Simulation summary

At the r2SCAN level, a defect pair of Cl replacing C and a H interstitial defect in 4H-SiC (P63mc) (4H polytype, charge -1, C1 but nearly Cs symmetry, local vibrational mode: the 3rd highest of 3) shows a share of the mode's kinetic energy (on the defect's H) of 0.94 and an angle of the motion from the c axis (for the defect's H) of 90 degrees. According to r2SCAN, C on O's site next to Mg on Ga's site in β-Ga2O3 (C2/m) (charge +2, at a 6-fold site of Ga and a 3-fold site of O, C1 symmetry, local vibrational mode: the highest of 2, mainly a stretch of O-C) has a share of the mode's kinetic energy (on the defect's C) of 0.66, a share of the mode's kinetic energy (on an O 1.38 Å from the defect's C) of 0.27 and a share of the mode's kinetic energy (on an O 1.41 Å from the defect's C) of 0.05. At the r2SCAN level, C on O's site next to N on O's site in alpha-Al2O3 (R-3c) (charge -1, C1 symmetry, local vibrational mode: the only one) shows a share of the mode's kinetic energy (on the defect's C) of 0.76, a share of the mode's kinetic energy (on an Al 1.89 Å from the defect's C) of 0.08, a share of the mode's kinetic energy (on an Al 1.83 Å from the defect's N) of 0.05, a share of the mode's kinetic energy (on the defect's N) of 0.02 and an angle of the motion from the c axis (for the defect's C) of 52 degrees. At the r2SCAN level, a defect pair of C replacing O and a H interstitial defect in m-ZrO2 (charge +3, at a 3-fold site of O, C1 symmetry, local vibrational mode: the 5th highest of 5, mainly a stretch of O-C) shows a share of the mode's kinetic energy (on the defect's C) of 0.59, a share of the mode's kinetic energy (on an O 1.46 Å from the defect's C) of 0.29 and a share of the mode's kinetic energy (on the defect's H) of 0.06. At the r2SCAN level, C on O's site next to N on O's site in bixbyite In2O3 (Ia-3) (charge +3, C1 symmetry, local vibrational mode: the 5th highest of 7) shows a share of the mode's kinetic energy (on the defect's N) of 0.57, a share of the mode's kinetic energy (on an O 1.35 Å from the defect's C) of 0.21, a share of the mode's kinetic energy (on an O 1.32 Å from the defect's C) of 0.15, a share of the mode's kinetic energy (on the defect's C) of 0.04 and an angle of the motion from a ⟨110⟩ direction (for the defect's N) of 9 degrees. According to r2SCAN, a defect pair of N replacing O and Ti replacing Hf in monoclinic HfO2 (charge +2, at a 3-fold site of O, C1 symmetry, local vibrational mode: the only one, mainly a stretch of O-N) has a share of the mode's kinetic energy (on the defect's N) of 0.54 and a share of the mode's kinetic energy (on an O 1.38 Å from the defect's N) of 0.45. According to r2SCAN, a defect pair of antisite As on the Ga sublattice and Be replacing Ga in GaAs (charge -1, Cs symmetry, local vibrational mode: the 3rd highest of 3) (remark: less sure, as it changed much in a smaller cell) has a share of the mode's kinetic energy (on the defect's Be) of 0.93, a share of the mode's kinetic energy (on an As 2.27 Å from the defect's Be) of 0.04, a share of the mode's kinetic energy (on an As 2.28 Å from the defect's Be) of 0.02 and an angle of the motion from a ⟨110⟩ direction (for the defect's Be) of 12 degrees. At the r2SCAN level, a defect pair of a C interstitial defect and a H interstitial defect in Si (charge +1, Cs symmetry, local vibrational mode: the 6th highest of 7) shows a share of the mode's kinetic energy (on a Si 1.80 Å from the defect's C) of 0.38, a share of the mode's kinetic energy (on a nearby Si, the higher in share of 2 such) of 0.18, a share of the mode's kinetic energy (on a nearby Si, the lower in share of 2 such) of 0.12, a share of the mode's kinetic energy (on the defect's C) of 0.10, a share of the mode's kinetic energy (on a Si 1.92 Å from the defect's C, the higher in share of 2 such) of 0.06 and a share of the mode's kinetic energy (on a Si 1.92 Å from the defect's C, the lower in share of 2 such) of 0.06. At the r2SCAN level, a H interstitial defect in h-BN (at the measured lattice, charge +1, C3v symmetry, local vibrational mode: the only one, mainly a stretch of N-H) shows a share of the mode's kinetic energy (on the defect's H) of 0.94, a share of the mode's kinetic energy (on an N 1.04 Å from the defect's H) of 0.06 and an angle of the motion from the c axis (for the defect's H) of 0 degrees. According to r2SCAN, a defect pair of C replacing S and a H interstitial defect in 2H-WS2 (P63/mmc) (2H polytype, at the measured lattice, charge -1, C3v symmetry, local vibrational mode: the 4th highest of 4, 2-fold degenerate) has a share of the mode's kinetic energy (on the defect's C) of 0.85 and a share of the mode's kinetic energy (on the defect's H) of 0.11. At the r2SCAN level, a defect pair of B replacing Ga and a missing Ga atom in GaN (charge -3, C1 symmetry, local vibrational mode: the 2nd highest of 6 found about its light atoms, in a phonon gap) (remark: the defect has a further local mode, which wasn't calculated; further local modes may be missing) shows a share of the mode's kinetic energy (on an N 1.51 Å from the defect's B) of 0.22, a share of the mode's kinetic energy (on an N 1.73 Å from the defect's B) of 0.17, a share of the mode's kinetic energy (on an N 1.70 Å from the defect's B, the higher in share of 2 such) of 0.15, a share of the mode's kinetic energy (on the defect's B) of 0.15 and a share of the mode's kinetic energy (on an N 1.70 Å from the defect's B, the lower in share of 2 such) of 0.09. At the r2SCAN level, a defect pair of C replacing Si and a missing Si atom in low quartz (SiO2) (charge 0, C1 symmetry, local vibrational mode: the 4th highest of 5, in a phonon gap) (remark: may depend on the cell's size and k-points; may lie within the host's longitudinal optical band) shows a share of the mode's kinetic energy (on the defect's O) of 0.19, a share of the mode's kinetic energy (on an O 1.49 Å from the defect's O) of 0.17, a share of the mode's kinetic energy (on an O 1.36 Å from the defect's C) of 0.12, a share of the mode's kinetic energy (on an O 1.41 Å from the defect's O) of 0.10, a share of the mode's kinetic energy (on a nearby Si, the highest in share of 3 such) of 0.08 and a share of the mode's kinetic energy (on the defect's C) of 0.07. According to r2SCAN, a H interstitial defect in AlAs (charge -1, C2v symmetry, local vibrational mode: the 2nd highest of 4) (remark: the cell may be too small) has a share of the mode's kinetic energy (on the defect's H) of 0.98 and an angle of the motion from a ⟨100⟩ direction (for the defect's H) of 2 degrees. According to r2SCAN, C on O's site next to interstitial H in HfZrO4 (Pc) (polar orthorhombic phase, Hf and Zr in alternate (001) planes, charge -3, at a 4-fold site of O, C1 symmetry, local vibrational mode: the 3rd highest of 4) (remark: the structure may be metastable in r2SCAN) has a share of the mode's kinetic energy (on the defect's H) of 0.90, a share of the mode's kinetic energy (on an O 2.23 Å from the defect's H) of 0.03 and a share of the mode's kinetic energy (on an O 2.29 Å from the defect's H) of 0.02. At the r2SCAN level, a defect pair of Al replacing Si and C replacing Si in beta-Si3N4 (charge 0, C1 symmetry, local vibrational mode: the highest of 3) shows a share of the mode's kinetic energy (on the defect's C) of 0.64, a share of the mode's kinetic energy (on an N 1.36 Å from the defect's C) of 0.23, a share of the mode's kinetic energy (on an N 1.39 Å from the defect's C) of 0.04, a share of the mode's kinetic energy (on an N 1.41 Å from the defect's C) of 0.02 and an angle of the motion from the c axis (for the defect's C) of 42 degrees. At the r2SCAN level, a defect pair of Si replacing Ga and interstitial O in monoclinic InGaZnO4 (P2/m) (Ga and Zn ordered in rows, charge -1, C1 symmetry, local vibrational mode: the highest of 4) shows a share of the mode's kinetic energy (on the defect's O) of 0.57, a share of the mode's kinetic energy (on an O 1.66 Å from the defect's Si) of 0.22, a share of the mode's kinetic energy (on the defect's Si) of 0.08, a share of the mode's kinetic energy (on an O 1.70 Å from the defect's Si) of 0.05 and a share of the mode's kinetic energy (on a nearby O) of 0.03.